Computed values

one added water molecule, intact or split into two hydroxyls, in amorphous In-Zn oxide (In:Zn = 1:3), average over sites adjacent to voids by r2SCAN (remark: a learned potential made the glass; not checked against measurements, and a related check on crystals missed; the sites that gave a value needn't be typical) -> total energy of the two-hydroxyl configuration minus that of the molecular configuration -0.52 eV